At the dielectric-dependent r²SCAN hybrid on r²SCAN geometries level, Mg on Al's site at the Al core of the 30° Shockley partial in AlSb (F-43m) (Burgers vector 1/6⟨112⟩, line along ⟨110⟩, glide plane (111), core structure: glide set, with its core atoms paired along the line, one defect per 17.5 Å of line) (remark: the same calculation in r2SCAN missed its lab check in Si; includes the potential of a charged line, which depends on the cell) shows a binding energy to the dislocation (positive if they attract, charge -1) of 0.15 eV. At the DFT-HSE06 level, a Li substitutional on Al adjacent to a Li substitutional on Al in wurtzite AlN (charge -1, spin 1/2, about C1 symmetry, nucleus: N with 4 Al at 1.88 to 1.90 Å, 3.48 Å from the atom with the most spin) (remark: the ground state is unsure) shows a net p spin on the atom (in its PAW sphere) of 0.016 electrons.